HF attack on a Ga(OH)2(H2O)-AsH2 cluster representing GaAs with Ga–As bond rupture in aqueous medium, 3 further explicit waters, etchant at 1 mol/L, a path on which the metal first binds the new group by ωB97M-V/SMD//B3LYP-D4 (remark: this method missed its lab check; includes the metal's uptake of water; the metal may hold too few waters) => relative Gibbs energy of the pre-reactive complex (25 °C, separated reactants as zero) -6.1 kJ mol⁻¹, ΔG_TS1 relative to the sum of the isolated reactants (Ga–F bond making, T = 25 °C) 31.0 kJ mol⁻¹, ΔG for forming the first intermediate, with the bond unbroken and a new non-water ligand on the metal, from the separate reactants at 25 °C -27.2 kJ mol⁻¹, relative free energy of the second transition structure (H transfer) at 25 °C, with the sum of the isolated reactants set to zero 53.2 kJ mol⁻¹, relative Gibbs energy ΔG of INT2 (bond uncleaved, incoming non-water group bound to the metal, 25 °C, separated reactants as zero) -0.1 kJ mol⁻¹, TS3 free energy vs. free reactants (Ga-As bond rupture, 25 °C) 1.7 kJ mol⁻¹
AlB2-type BaGa2 (P6/mmm), r2SCAN structure by DFT-HSE06 => ρ₀λ product along a (constant mean free path approximation) 20.4 ×10⁻¹⁶ Ω m², (ρ₀λ)_c, constant mean free path 78.2 ×10⁻¹⁶ Ω m², resistivity × mean free path (constant MFP, based on direction-averaged conductivity) 27.1 ×10⁻¹⁶ Ω m²
Al(CH3)Cl* on Al/Ir-terminated IrAl(110) by rev-vdW-DF2 => nearest surface Ir distance from adsorbate Al 2.57 angstrom, shortest bond from adsorbate Al to surface Al 2.84 angstrom, nearest surface Al distance from adsorbate Cl 2.49 angstrom, Al-C bond length of the adsorbed species 1.96 angstrom, C-H bond length of the adsorbed species 1.10 angstrom, Al-Cl bond length of the adsorbed species 2.28 angstrom
reaction SnH2(PH3)(g) + e⁻ → SnH2(g) + PH3⁺(g) + 2e⁻ by PBE0-D3(BJ)//ωB97X-D3(BJ) (remark: not checked against measurements) => thermochemical threshold at 0 K 10.44 eV
a free-standing (100) film of 6 cation layers cut from antipolar orthorhombic (Pbca) HfO2, indexed on a 10.0 × 5.2 × 5.0 Å cell, with 2 NH3 taken up on each face per 26 Å² cell by r²SCAN on r²SCAN+rVV10 geometries (remark: not checked against measurements) => surface formation energy (mean of both faces, relative to the crystal and free NH3 at 0 K) 0.74 J m⁻², total energy referenced to the bulk monoclinic (P21/c) crystal and isolated NH3 molecules at T = 0 K 245.7 meV per cation, energy of the parent bulk crystal relative to the bulk monoclinic (P21/c) phase 44.1 meV per cation, [E(slab + n NH3) − E(bare slab) − n E(NH3)]/n -1.128 eV
F⁺ elimination from MgF(OH)⁺ in vacuum to yield Mg(OH) by ωB97M-V//ωB97X-D3(BJ) (remark: not checked against measurements) => energy change on dissociation at 0 K 12.68 eV
(2×1)-reconstructed Si(100) carrying one H on every dimer atom, etch step (*Si)2(*SiH)CH + H2O2(g) → (*Si)2CH(OH) + *SiH(OH) (H2O2 breaking the C-Si dimer bond; C in place of the reacting Si atom), 1.18 nm² cell by HSE06-D3(BJ)//r²SCAN+rVV10 (remark: not checked against measurements) => reaction energy relative to the separated reactants -3.96 eV
first transition state in the aqueous cleavage of the Ga-O bond of [Ga(OH)3-OSi(OH)3]⁻ (a cluster model of a silicate of Ga) by H3PO4, 3 further explicit waters, etchant at 1 mol/L, a path on which the metal first binds the new group; at this point: Ga-O forms by ωB97M-V/SMD//B3LYP-D4 => Wiberg bond index of the Ga–O bond to the leaving group 0.59, central Ga atomic charge (IAO) 1.36 e, leaving-oxygen IAO charge -1.00 e, Wiberg index of the developing Ga···O bond 0.10
otherwise H-covered 4H-SiC(11-20), cell's unreacted C-H bonds (7, held in place) around the step SiH4(g) → SiH3* + H* (at two bonded surface atoms (bare Si and bare C)), 1.1 nm² cell by PBEsol Born charges (remark: not checked against measurements; the product may have lower forms; rough, from few k-points) => total IR intensity of their stretching modes after the reaction step (electric field normal to the surface) 1 km/mol
surface reaction Ir(cyclo[C(CHCH3)CHCHCHCH])_ads → Ir_ads + cyclo[C(CHCH3)CHCHCHCH]_ads on Ir(211) by harmonic transition-state theory on r²SCAN+rVV10//rev-vdW-DF2 (remark: the same calculation in rev-vdW-DF2 missed its lab check on barriers; the saddle has no imaginary mode on a rigid slab) => log10 kf(200 °C) in s⁻¹ 1.8, log10 kf(300 °C) in s⁻¹ 3.8, log10 kf(400 °C) in s⁻¹ 5.1, log10 of the backward rate constant in site⁻¹ s⁻¹ at 300 °C and unit coverages 7.1
Ga diffusion within the Σ5 symmetric tilt grain boundary with (310) boundary plane and [001] tilt axis in fcc Au by DFT-r2SCAN (remark: this method missed its lab check) => relative energy of substitutional Ga, referenced to the most stable Ga state there 0.00 eV, energy of substitutional Ga paired with an Au-site vacancy, relative to the lowest-energy Ga state there 0.30 eV, ΔE of the Ga interstitial or interstitialcy vs. the most stable Ga configuration there 0.23 eV
bare (110)-oriented tungsten surface, C atom (in C8H24N4Ta; bonded to 3 H and N; C-N 1.46 Å) of reacted Ta(NMe2)5 (split into C8H24N4Ta (on W) and C2H6N (on W)), coverage 0.88 per nm² by RPBE ΔSCF on r²SCAN+rVV10 geometries (remark: not checked against measurements; other products may be lower) => C 1s core-electron binding energy shift ΔCEBE relative to C with 3 H and N as bonded neighbours in Ta(NMe2)5 vapour, after adding the work function of the surface without the adsorbate -0.33 eV
a-InZnO (In:Zn = 1:1), O atom (bonded to 2 In and 2 Zn; 3.35 Å from the defect) at interstitial H (charge -1; as a hydroxyl; nearest metals In at 2.6 Å, Zn at 2.6 Å, In at 2.6 Å, Zn at 2.7 Å and In at 2.9 Å) by HSE06 on r²SCAN geometries (remark: such values missed their lab check; a learned potential made the glass; it may ionize in a larger cell; metals trap two of the electrons, and in HSE06 such forms are almost never as stable as charge +1; the sign means little, as η is near 1) => oxygen-17 quadrupolar coupling C_Q -1.28 MHz
bare Cu(111), ordered monolayer of the thiol C8H18S (R-SH → RS* + ½ H2, R = octyl), 3.64 molecules per nm², 1 per cell by BEEF-vdW on rev-vdW-DF2 geometries (remark: not checked against measurements) => work function of the unfunctionalized surface 4.99 eV
As2Se3 (arsenic triselenide) (C2/m), W on the As site, on the 4i site with 6 Se neighbours at a mean 2.68 Å by DFT-HSE06 => W–Se nearest-neighbour bond length for charge +3 2.32 angstrom, tungsten displacement from the lattice site in the +3 charge state 0.04 angstrom, W–Se nearest-neighbour bond length for charge +1 2.56 angstrom, tungsten displacement from the lattice site in the +1 charge state 0.17 angstrom, W–As nearest-neighbour bond length for charge -1 2.59 angstrom, tungsten displacement from the lattice site in the -1 charge state 0.58 angstrom
zinc-blende GeSi (F-43m), Ga on Si's site, ordered model, charge -1, no free-carrier scattering, 1e20 defects/cm³ by HSE06 (partly with r²SCAN force constants) + T-matrix and Boltzmann transport (remark: the same calculation in r2SCAN missed its lab check on dopants that give free carriers; the real, disordered material conducts heat much less well) => average rate of phonon scattering by defects at 0.5 THz from bond-stiffness changes alone 0.0016 ns⁻¹, average rate of phonon scattering by defects at 1 THz from bond-stiffness changes alone 0.025 ns⁻¹, average rate of phonon scattering by defects at 1.5 THz from bond-stiffness changes alone 0.15 ns⁻¹, average rate of phonon scattering by defects at 2 THz from bond-stiffness changes alone 0.72 ns⁻¹, average rate of phonon scattering by defects at 3 THz from bond-stiffness changes alone 22 ns⁻¹, average rate of phonon scattering by defects at 4 THz from bond-stiffness changes alone 15 ns⁻¹
Ni (Fm-3m), F migration by the interstitial mechanism, ferromagnetic, at the highest saddle for diffusion in three dimensions, F next to 6 Ni by RPBE (remark: rough, from a coarse k-mesh) => V_rel 16.0 Å3
α-tantalum, complex of a single vacancy and substitutional Au, in the lowest form on its migration path by RPBE (remark: the same calculation in PBEsol missed its lab check) => V_rel -9.6 Å3
gas-phase dissociative electron attachment e⁻ + MgCl(OEt) → Mg(OEt)⁻ + Cl by PBE0-D3(BJ)//ωB97X-D3(BJ) (remark: not checked against measurements) => thermochemical threshold at 0 K 3.47 eV
substitutional titanium on an tungsten site in a-WSi2, mean over sites by RPBE on r²SCAN geometries (remark: not checked against measurements; a learned potential made the glass; sites were chosen for an easy hop of the host's atom) => impurity–vacancy binding energy with a neighboring V_W (positive values mean attraction) -0.19 eV, hopping barrier to a neighbouring vacant W site 1.25 eV, relative activation energy for vacancy hopping vs W (barrier difference less binding) -0.80 eV
unimolecular gas-phase decomposition of C6F12O to CF3CFC(O)CF2CF3 + CF3, parent molecule: perfluoro(2-methyl-3-pentanone) by ωB97M-V//ωB97X-D3(BJ) (remark: not checked against measurements) => 0 K bond dissociation energy 3.43 eV
zinc-blende gallium antimonide (F-43m), Hf on the Ga site by DFT-HSE06 (remark: an unsure finite-size correction; spin-orbit coupling matters here, and is left out; less sure for a partly filled d or f shell; a charge may not be stable; this method missed its lab check) => (+/0) charge transition level above the VBM 0.80 eV, donor ionization energy (+/0) 0.07 eV, acceptor ionization energy (0/-) 0.83 eV, (0/-) charge transition level below the CBM 0.05 eV
HCl attack on an In(OH)2(H2O)-NHIn(OH)2(H2O) cluster representing InN with In–N bond rupture in aqueous medium, 3 further explicit waters, etchant at 1 mol/L, its parts already together, a path on which the metal first binds the new group by ωB97M-V/SMD//B3LYP-D4 (remark: this method missed its lab check; the metal has fewer neighbors than in many solids, so may react far more easily than its film; the metal may hold too few waters; ωB97M-V's barriers on metals are below measured ones; forms with a further bridge, which can be much lower, were left out) => Gibbs free energy barrier at 25 °C (largest rise from the reactants or any preceding minimum) 59.4 kJ mol⁻¹, log10(k_Eyring/s⁻¹) per bond at 25 °C with 1 mol/L pre-associated etchant 2.4
AlMe2Cl adsorbed on GaAs(110), with one OH on each top Ga and one H on each top As, coverage 0.74 per nm², reacted: AlC2H8OCl (with H2O from the surface, on Ga) by r²SCAN+rVV10 (remark: not checked against measurements; counts from the monomer, though the vapour can be largely dimers; the surface is metastable, as it has a lower form; other products may be lower) => adsorption energy of the reacted state relative to the gas-phase molecule (negative if exothermic) -2.12 eV
missing O atom with N added, near the boundary of amorphous Al2O3 on amorphous InGaZn4O7, 0.4 Å into the amorphous Al2O3 from interface 2 by DFT-HSE06 (remark: one site in one model; this method missed its lab check) => A_iso(14N) of the atom with the highest spin population, q = 0 25.3 MHz
gas-phase dissociative electron attachment e⁻ + B(NMe3) → B⁻ + NMe3 by r²SCAN-D4//ωB97X-D3(BJ) (remark: not checked against measurements) => thermochemical threshold at 0 K 0.53 eV
In2O3:Nb (Ia-3, 6.25% of In sites, [Nb] = 1.9×10²¹ cm⁻³), periodic array of neutral dopants, site beside 6 O, at the undoped r2SCAN lattice, site symmetry 2, no spin-orbit coupling by HSE06 on r²SCAN geometries (remark: not checked against measurements; another form is close in energy, and other methods may prefer it) => doping-induced energy shift of the lowest VBM sublevel, minority spin -0.150 eV, minority-spin spectral weight of the lowest VBM sublevel 21 %, shift of the second-lowest minority-spin VBM-derived level upon doping -0.095 eV, spectral weight of the second-lowest VBM-derived level (minority spin) 60 %
Ruddlesden-Popper Sr2TiO4 with 1 Hf for Ti in 4 formula units, stress-free, space group P4/m, the ideal Ruddlesden-Popper cell's axes a ≤ b by PBEsol on r²SCAN+rVV10 geometries (remark: not checked against measurements) => mean Born dynamical charge of titanium in the a direction 6.74 e, average Born effective charge of Ti along the b axis 6.74 e, mean Ti Born charge Z* parallel to the c axis 5.16 e, mean Born dynamical charge of oxygen in the a direction -2.84 e, average Born effective charge of O along the b axis -2.84 e, mean O Born charge Z* parallel to the c axis -2.64 e
Si–O bond-breaking reaction of the SiO2 model cluster SiF3-OSiH3 with HO2⁻ (O–O bond retained) in water, 3 further explicit waters, etchant at 1 mol/L, associative path by ωB97M-V/SMD//B3LYP-D4 (remark: this method missed its lab check; no saddle was found, so a constrained structure stands in for it) => electronic energy of the first transition state (Si-O bond formation) relative to the separated reactants -26.7 kJ mol⁻¹
Al (aluminum) (Fm-3m), in compression along [110], other stresses relaxed by DFT-r2SCAN (remark: past the first instability in r2SCAN) => ε_trans along [001] at ε_axial = −25% 9.1 %
isolated Ag adatom on Pt(111) by DFT-PBEsol (remark: the same calculation in r2SCAN+rVV10 missed its lab check on barriers) => activation energy for adatom hopping along the easiest direction 0.132 eV
H at an interstitial site in amorphous In-Ga-Zn oxide (In:Ga:Zn = 2:1:3 at. ratio), charge -1, as a hydroxyl whose O is bonded to Ga at 1.89 Å, Zn at 1.95 Å, with the next O 1.7 Å from H by DFT-r2SCAN (remark: a learned potential made the glass; this method's wavenumbers just missed their lab check) => ν_O-H (harmonic) 3260 cm⁻¹, O-H bond length 0.985 angstrom, Bader charge on H 0.61 e